First-principles data

- AlVO4 (I-4), Mo on V's site: r²SCAN with HSE06 band edges (remark: further charges may be stable) (0/+) defect level above the top of the valence band 3.74 eV, (0/+) defect level below the bottom of the conduction band 1.28 eV
- amorphous SnO2, interstitial Ag, mean over sites: r2SCAN (remark: the same calculation in HSE06 failed its lab check; a learned potential made the glass) (2+/3+) defect level above the top of the valence band 0.37 eV, (+/3+) defect level above the top of the valence band 0.44 eV
- monoclinic SrNb2O6, Mn replacing Nb (MnNb), on the 4e position, fractional coordinates 0.01, 0.53, 0.14: r²SCAN with HSE06 band edges (2-/-) defect level above the top of the valence band 3.28 eV, (2-/-) defect level below the bottom of the conduction band 1.25 eV
- CaZnOS (P6_3mc, no. 186), vanadium replacing Zn: r²SCAN with HSE06 band edges (remark: further charges may be stable) (2+/3+) defect level above the top of the valence band 0.09 eV
- MgZn7Se8 (magnesium zinc selenide) (F-43m, no. 216), Ti replacing Mg (TiMg): DD-RSH-CAM (remark: further charges may be stable; this method failed its lab check on such levels) (+/2+) defect level above the top of the valence band 0.38 eV, (+/2+) defect level below the bottom of the conduction band 2.78 eV, (0/+) defect level above the top of the valence band 1.72 eV, (0/+) defect level below the bottom of the conduction band 1.45 eV
- RbZn(HSeO3)2Cl (P2/c, no. 13), H vacancy defect (VH): DD-RSH-CAM (0/+) defect level above the top of the valence band 1.92 eV, (0/+) defect level below the bottom of the conduction band 6.12 eV, (-/0) defect level above the top of the valence band 3.06 eV, (-/0) defect level below the bottom of the conduction band 4.99 eV
- Pb2Ti3O8 (lead titanium oxide) (C2/m, no. 12), Al replacing Ti (AlTi), 2a (0, 0, 0): r²SCAN+rVV10 with HSE06 band edges (-/+) defect level above the top of the valence band 0.29 eV
- Sr3SnAs4 (Pnma), O on As's site, site 4c at 0.18 0.25 0.79: HSE06 (-/+) defect level above the top of the valence band 0.66 eV, (-/+) defect level below the bottom of the conduction band 0.49 eV
- Cu2In2TeS3 (C2, no. 5), Sn replacing In (SnIn): DD-RSH-CAM (remark: further charges may be stable) (-/+) defect level above the top of the valence band 1.14 eV, (-/+) defect level below the bottom of the conduction band 0.20 eV
- BaGaSnH (barium gallium tin hydride) (P3m1, no. 156), Ga vacancy defect (VGa): HSE06 (3-/2-) defect level above the top of the valence band 0.60 eV, (3-/2-) defect level below the bottom of the conduction band 0.22 eV
- rhombohedral perovskite LaAlO3, F replacing O adjacent to N replacing O (FO–NO): PBE0 (remark: the host may rearrange around F_O–N_O(+2)) (+/2+) defect level above the top of the valence band 1.58 eV
- Fr2ZrW3O12 (francium zirconium tungsten oxide) (C2, no. 5), Zr-on-W antisite (ZrW), Wyckoff site 4c, atomic coordinates 0.25, 0.73, 0.98: r²SCAN with HSE06 band edges (+/2+) defect level above the top of the valence band 0.92 eV, (+/2+) defect level below the bottom of the conduction band 3.46 eV
- Al4GeO8 (C2/m), Cr on Al's site, site 4i at 0.46 0 0.29: r²SCAN with HSE06 band edges (2+/3+) defect level above the top of the valence band 0.13 eV
- Ti3SnO7 (titanium tin oxide) (P2_1/m, no. 11), O vacancy defect (VO), on the 2e position, fractional coordinates 0.34, 0.25, 0.45: DD-RSH-CAM (remark: further charges may be stable; By its imaginary polar vibration the perfect crystal would distort at 0 K, and these numbers are for the undistorted form) (0/2+) defect level above the top of the valence band 2.33 eV, (0/2+) defect level below the bottom of the conduction band 0.77 eV
- amorphous La2Si2O7, interstitial Cu, mean over sites: HSE06 (remark: this method failed its lab check; a learned potential made the glass; the carrier often lies away from the defect) (2+/3+) defect level above the top of the valence band 0.86 eV, (2+/3+) defect level below the bottom of the conduction band 4.98 eV, (+/3+) defect level above the top of the valence band 1.40 eV, (+/3+) defect level below the bottom of the conduction band 4.43 eV
- 3R-WS2 (R3m), S vacancy, site 3a at 0 0 0.42: HSE06 (-/0) defect level above the top of the valence band 1.05 eV, (-/0) defect level below the bottom of the conduction band 0.55 eV
- stannite-type Cu2HgSnS4, Sn-on-Cu antisite (SnCu): HSE06 (remark: further charges may be stable) (+/3+) defect level above the top of the valence band 0.25 eV, (+/3+) defect level below the bottom of the conduction band 0.44 eV, (0/+) defect level above the top of the valence band 0.69 eV, (0/+) defect level below the bottom of the conduction band 0.00 eV
- brannerite-type CdV2O6, O interstitial (O_i): r²SCAN with HSE06 band edges (3+/4+) defect level above the top of the valence band 0.14 eV
- RbTi2Br9 (rubidium titanium bromide) (P2/c, no. 13), Tb replacing Rb (TbRb): r²SCAN+rVV10 with HSE06 band edges (remark: further charges may be stable; 4f levels left out) (0/+) defect level above the top of the valence band 1.77 eV, (0/+) defect level below the bottom of the conduction band 0.92 eV
- YOF (Pnma, no. 62), Y vacancy defect (VY): r²SCAN with HSE06 band edges (remark: further charges may be stable) (3-/2-) defect level above the top of the valence band 2.15 eV, (3-/2-) defect level below the bottom of the conduction band 4.51 eV
- WN2 (Fd-3m), N on W's site: HSE06 (remark: From another starting structure this defect rearranged the whole cell, so a lower form exists, its energies are upper limits, and its levels may be wrong) (2+/3+) defect level above the top of the valence band 1.18 eV, (2+/3+) defect level below the bottom of the conduction band 0.19 eV
- alpha-quartz GeO2 (P3121), F on O's site next to interstitial H: PBE0 (0/2+) defect level above the top of the valence band 3.85 eV
- chalcopyrite CuInTe2, F replacing Te (FTe): HSE06 (-/+) defect level above the top of the valence band 0.72 eV, (-/+) defect level below the bottom of the conduction band 0.31 eV
- ZrSi2O6 (C2/c, no. 15), Nb replacing Zr (NbZr): r²SCAN with HSE06 band edges (0/+) defect level above the top of the valence band 4.19 eV, (0/+) defect level below the bottom of the conduction band 2.59 eV, (-/0) defect level above the top of the valence band 5.59 eV, (-/0) defect level below the bottom of the conduction band 1.20 eV, (2-/-) defect level above the top of the valence band 6.35 eV, (2-/-) defect level below the bottom of the conduction band 0.44 eV
- ZnWN2 (P63/mmc), Ce on Zn's site: HSE06 (remark: further charges may be stable) (+/2+) defect level above the top of the valence band 0.24 eV, (+/2+) defect level below the bottom of the conduction band 0.72 eV
- LaV2O6(IO3) (Pbcm, no. 57), O vacancy defect (Va_O), Wyckoff position 4d (0.48, 1.0, 0.25): DD-RSH-CAM (remark: further charges may be stable) (0/2+) defect level above the top of the valence band 2.60 eV, (0/2+) defect level below the bottom of the conduction band 2.71 eV, (-/0) defect level below the bottom of the conduction band 1.81 eV
- Li8Ta2O9 (P-1), Ta on Li's site, site 2i at 0.29 0.63 0.05: r²SCAN with HSE06 band edges (remark: further charges may be stable) (2+/4+) defect level above the top of the valence band 3.70 eV, (2+/4+) defect level below the bottom of the conduction band 1.86 eV, (-/0) defect level below the bottom of the conduction band 0.25 eV
- SrMgP3O2N5 (P21/c), Mn on Mg's site: r²SCAN with HSE06 band edges (+/2+) defect level above the top of the valence band 0.14 eV, (+/2+) defect level below the bottom of the conduction band 5.47 eV, (0/+) defect level above the top of the valence band 1.51 eV, (0/+) defect level below the bottom of the conduction band 4.10 eV
- WMoSe4 (tungsten molybdenum selenide) (Cmm2, no. 35), F replacing Se (FSe), on the 4e position, fractional coordinates 0, 0.12, 0.33: HSE06 (-/0) defect level above the top of the valence band 1.26 eV, (-/0) defect level below the bottom of the conduction band 0.24 eV
- MgIn2SnAs4 (magnesium indium tin arsenide) (I-42m, no. 121), Mg vacancy defect (VMg): DD-RSH-CAM (remark: further charges may be stable) (2-/2+) defect level above the top of the valence band 0.46 eV, (2-/2+) defect level below the bottom of the conduction band 0.58 eV
- amorphous Si3N4, Se on Si's site, mean over sites: HSE06 (remark: this method failed its lab check in oxides; a learned potential made the glass) (+/2+) defect level above the top of the valence band 0.66 eV, (+/2+) defect level below the bottom of the conduction band 3.55 eV
- Sr2InNbO6 (strontium indium niobium oxide) (P2_1/c, no. 14), Sr vacancy defect (VSr): HSE06 (+/2+) defect level above the top of the valence band 0.74 eV